{"formula": "LiScIr4O8", "sg": "F-43m", "xc": "r²SCAN", "remark": "doubtful: it includes the strain energy of another functional's geometry", "enthalpy of formation [eV/atom]": -1.3}
{"formula": "Ba3Sr3Sn2S2", "sg": "P-4m2", "xc": "PET-OMat-S (machine-learned potential)", "frequency of the lowest Γ-point optical mode (negative values denote imaginary frequencies) [cm^-1]": -25.67}
{"formula": "Mg1 O3 Pb1", "sg": "R3c", "xc": "PBEsol", "computed minimum direct band gap [eV]": 0.899}
{"formula": "Ca1 O6 Sn2 Sr1", "sg": "P4/mmm", "case": "P = 8 GPa", "xc": "PBEsol", "frequency of the lowest Γ-point optical mode (negative values denote imaginary frequencies) [cm^-1]": -219.3}
{"formula": "Ba4 O5 Sr1", "sg": "I4/mmm", "xc": "SevenNet-0 (machine-learned potential)", "G_VRH [GPa]": 32.07, "E_Hill [GPa]": 82.84, "stiffness matrix element C11 [GPa]": 110.5, "stiffness matrix element C12 [GPa]": 46.17, "stiffness matrix element C13 [GPa]": 44.57, "stiffness matrix element C33 [GPa]": 104.7}
{"formula": "HfTi2NiSi4", "sg": "Pm", "case": "at 5 GPa", "xc": "PBEsol", "a [Å]": 4.931, "lattice constant b [Å]": 3.752, "c-axis length [Å]": 6.271, "density [g/cm³]": 6.498, "mean distance to the closest neighbouring atom [Å]": 2.407, "shortest Ti–neighbor distance in the first coordination shell [Å]": 2.556}
{"formula": "GeS", "sg": "R3m", "xc": "LDA", "G_VRH [GPa]": 43.50, "E_Hill [GPa]": 105.4, "stiffness matrix element C11 [GPa]": 138.8, "stiffness matrix element C12 [GPa]": 28.11, "stiffness matrix element C13 [GPa]": 40.28}
{"formula": "Ga2 Hg1 O6 Sr2", "sg": "R3̄m", "xc": "MACE-MPA-0 (machine-learned potential)", "volume per atom [Å3/atom]": 17}